DFT results

transition-state theory on r²SCAN+rVV10 run on bare TiN(100), bis(ethylcyclopentadienyl)ruthenium adsorbed on a full inhibitor layer of ethanol (bound by EtOH → C2H5O* + ½ H2; 6.7 per nm²), 1.78 nm² cell, gas at 10 Pa (remark: not checked against measurements; with estimated vibrations) finished: log10(θ) at adsorption-desorption equilibrium for the intact molecule, 250 °C, reactions ignored = -9.2